[r²SCAN] CaGeSeO6 (P-31c, #163), temp. 300 K: a-axis lattice thermal conductivity of a single 100 nm grain = 11 W/m·K, κL ∥ b (within one 100 nm grain) = 11 W/m·K, κL along c in a single 100 nm grain = 4.3 W/m·K